Within DFT (PBE), ZrW14Al (Pm-3m) (no spin) is found to have a formation energy from the elements of 0.09 eV atom⁻¹.
Within HSE06 hybrid DFT, Bi$_2$La$_2$Pb$_2$Pt$_3$ (P$\bar{4}$m2) is found to have a theoretical band gap of 0.00 eV.
AuPS$_4$ (P$\bar{1}$) was studied in DFT (PBE), where its volume equals 36.0 A^3/atom.
Within r2SCAN meta-GGA, Ca$_5$N$_6$Si$_2$ (Cm) is found to have a formation energy from the elements of -1.34 eV atom⁻¹.
Within rev-vdW-DF2, BrClGe (Cmc2$_1$) is found to have a net spin moment of 0.00 μB per atom.
lithium magnesium borate (LiMgBO$_3$) (P$\bar{1}$) was studied in r2SCAN meta-GGA, where its calculated density equals 2.63 g cm⁻³, its E$_{hull}$ (compound itself excluded from the hull) equals -6 meV/atom and its atomisation energy per atom equals 5.71 eV atom⁻¹.
F$_4$InNa (I4$_1$/amd) was studied in HSE06 hybrid DFT, where its theoretical lowest direct bandgap equals 5.91 eV and its calculated density equals 4.88 g cm⁻³.
Within r²SCAN+rVV10, LiTe$_2$Y (I4$_1$/amd) is found to have a volume of 28.6 A^3/atom.
Within r²SCAN+rVV10, PaTe$_4$Tl$_3$ (I$\bar{4}$3m) is found to have a formation energy from the elements of -0.42 eV atom⁻¹.
Within r²SCAN+D4, BrNbSe (R3m) is found to have a net spin moment of 0.17 μB per atom.
Within r²SCAN+U, CoGeO$_6$Rh$_2$ (R3) is found to have a volume of 10.2 A^3/atom.
Within DFT (PBE), Zr3Cu4Si6 (I4/mmm) is found to have a calculated density of 5.87 g cm⁻³, an E$_{hull}$ (compound itself excluded from the hull) of -26 meV/atom, an atomisation energy per atom of 5.15 eV atom⁻¹ and a D(E$_F$) of 0.23 per eV per atom.
Within r2SCAN meta-GGA, AuLaSb (P6$_3$/mmc) is found to have a bulk modulus B of 70 GPa.
Within DFT (PBE), B$_2$SiTaW$_4$ (C2/m) (without spin polarization) is found to have a formation energy from the elements of -0.38 eV atom⁻¹.
Within HSE06 hybrid DFT, LaLiTe$_2$ (I4$_1$/amd) is found to have a theoretical lowest direct bandgap of 1.84 eV.
Within r2SCAN meta-GGA, CuMgP (P2$_1$3) (without spin polarization) is found to have a formation energy from the elements of -0.45 eV atom⁻¹.